Crystal & Space group & Theory & net spin moment [μB per atom] \\
\hline
rubidium mercury fluoride (RbHgF₃) & Pnma & DFT-r2SCAN & 0.00 \\
Zn₈SeS₇ & Pmn2₁ & r2SCAN+rVV10 & 0.00 \\
columbite copper niobate & - & DFT-r2SCAN & 0.00 \\
lutetium bismuth oxide (Lu₃BiO₆) & Ia3̄ & DFT-r2SCAN & 0.00 \\
Ti2ZnSb3 & C2/m & DFT-r2SCAN & 0.00 \\
Y₃Zr₄O₁₂F & R3 & DFT-HSE06 & 0.00 \\
thorium ruthenium boride (ThRu₂B₂) & Fddd & DFT-r2SCAN & 0.00 \\
K₂PbSnBr₂Cl₄ & P2₁/c & r2SCAN+rVV10 & 0.00 \\